## an O vacancy in amorphous In-Zn oxide (In:Zn = 1:1), Fermi level at the conduction band minimum, against ½O2
HISS results
remark: a learned potential made the glass; not checked against measurements
formation energy spread (1σ) over sites at charge +2: 0.77 eV

## amorphous HfO2 with 6.7 × 10¹⁴ F atoms/cm², reaction MoF6 → MoF5* + F* (with one of the surface's O pulled off it and onto the Mo in the product's settled form), 1.19 nm² cell
r2SCAN+rVV10 results
remark: this method missed its lab check on barriers; one patch of a glass that a learned potential made; the slab has a lower form
energy of the transition state with respect to the separated reactants: -1.59 eV

## AsO(OH) + OH⁺ product channel in the gas-phase dissociation of AsO(OH)2⁺
ωB97M-V//ωB97X-D3(BJ) results
remark: not checked against measurements
energy change on dissociation at 0 K: 5.39 eV

## RuCp2 adsorbed on bare β-Ga2O3(010), coverage 0.73 per nm², intact
r2SCAN+rVV10 results
remark: not checked against measurements; the surface is metastable, as it has a lower form
electronic adsorption energy ΔE_ads, exothermic negative: -1.26 eV

## Si dangling bond bonded to two O atoms and one Si atom near the interface between SiO2 and Si(001) in model 2, 0.9 Å into the amorphous SiO2 from interface 1, total charge +1, reaction: Si-H → bare Si + H in a nearby bond
r2SCAN + harmonic transition-state theory results
remark: one path at one site in one model; only H's modes are counted; no tunnelling; the same calculation in HSE06 missed its lab check
KIE (kH/kD) of the reverse reaction at 125 °C: 2.4
KIE (kH/kD) of the reverse reaction at 400 °C: 1.8

## the aqueous conversion of [Si(OH)3(H2O)2]⁺ (trigonal bipyramidal, singlet) to [Si(OH)3(H2O)]⁺ (tetrahedral, singlet), balanced by liquid water
ωB97M-V/SMD//B3LYP-D4 with no outer waters results
remark: not checked against measurements
ΔG° at 25 °C: 9.1 kJ mol⁻¹

## an O vacancy near the interface of amorphous Al2O3 on amorphous SiO2, 5.2 Å into the amorphous Al2O3 from interface 1, at a site bonded to 4 Al
r2SCAN results
remark: one site in one model; not converged with the cell's size; the same calculation in HSE06 missed its lab check
effective correlation energy U (negative for negative-U behavior), charge state -1: -0.37 eV

## the gas-phase dissociation SbBr2(NH2) → SbBr(NH2) + Br
B2GP-PLYP-D3(BJ)//ωB97X-D3(BJ) results
remark: not checked against measurements
bond cleavage energy at 0 K: 2.88 eV

## chlorine incorporated in place of oxygen in the amorphous InGaZnO4 network, at an O site originally bonded to In at 2.06 Å, Zn at 2.16 Å, In at 2.21 Å, In at 2.24 Å, Fermi level at the conduction band minimum, against ½Cl2 and ½O2
HSE06 results
remark: a learned potential made the glass; not checked against measurements; one site in one model; includes a lasting rearrangement of the glass
formation energy in charge state +1: 1.84 eV

## diamond cubic Si, Te-vacancy pair (Te_Si–V_Si), charge +1, spin 1/2, about Cs symmetry, nucleus: Si with 3 Si at 2.35 to 2.48 Å, 3.7 Å from the atom with the most spin, mean of 2 alike
DD-PBE0 on HSE06 geometries results
remark: the isotropic part lacks core polarization
²⁹Si Fermi contact term: -28.5 MHz
anisotropic ²⁹Si hyperfine constant b (A∥ = a + 2b): -2.16 MHz

## bare Ir(111), surface Ir atom (bonded to H and 9 Ir, and to B of the adsorbate; 0.1 Å above the adsorbate-free surface's top heavy atom; one of 2 alike) beside reacted BH3 (split into BH (on Ir) and 2 × H (on Ir)), coverage 0.98 per nm²
r2SCAN+rVV10 results
remark: other products may be lower
Ir–H bond length: 1.58 angstrom
shortest Ir–Ir bond: 2.69 angstrom
longest Ir-Ir bond distance: 2.82 angstrom
d(Ir–B_ads): 2.13 angstrom

## a-In–Ga–Zn–O with cation ratio In:Ga:Zn = 3:1:2, O atom (bonded to 2 In and 1 Zn; 3.58 Å from the defect) at interstitial H (charge +1; as a hydroxyl; nearest metals Zn at 2.4 Å, In at 2.7 Å, In at 2.7 Å, In at 2.7 Å and Ga at 3.4 Å)
r2SCAN results
remark: not checked against measurements; a learned potential made the glass; without the cell's charged background, about 0.2 eV higher per unit of positive charge; with the core hole its sign may differ
initial-state O 1s core-level binding energy shift relative to the O average in the defect-free film: -0.26 eV
initial-state chemical shift of the O 1s XPS binding energy from the same atom's defect-free value: 0.01 eV

## wurtzite ZnO in P63mc, Ti on Zn's site, charge +2, no free-carrier scattering, 1e20 defects/cm³
PBEsol (partly with r2SCAN force constants) + T-matrix and Boltzmann transport results
remark: the same calculation in r2SCAN missed its lab check on dopants that give free carriers; the longest shear waves are probably too slow
average defect scattering rate of 0.5 THz phonons from mass contrast alone: 0.00090 ns⁻¹
average defect scattering rate of 1 THz phonons from mass contrast alone: 0.014 ns⁻¹

## two layers of pseudomorphic Ru on Rh(111)
PBEsol results
remark: the added element's arrangement is assumed
E_vac − EF: 5.03 eV

## third transition state in the aqueous cleavage of the Ge-Ge bond of Ge(GeH3)(OH)2-GeH3 (a cluster model of germanium) by F⁻ with NH4⁺, 3 further explicit waters, etchant at 1 mol/L, its parts already together, associative path; at this point: H transfer
ωB97M-V/SMD//B3LYP-D4 results
charge of the central Ge in Knizia's intrinsic atomic orbital scheme: 1.36 e
intrinsic atomic orbital (IAO) charge of the departing germanium: -0.09 e

## wurtzite GaN, Zr-vacancy pair (Zr_Ga–V_Ga), in the lowest form on its migration path
r2SCAN results
remark: a rival form or path lies close; not checked against measurements
lowest eigenvalue of the elastic dipole tensor in charge state -2, with the Fermi level at the VBM (positive for lattice expansion): 1.5 eV
intermediate principal component of the defect elastic dipole in charge state -2, Fermi energy at the valence-band maximum, positive for a defect that expands the host: 12.6 eV
P1 in the -2 charge state for EF = Ev (elastic dipole principal values ordered P1 ≥ P2 ≥ P3, positive for dilatation of the crystal): 13.9 eV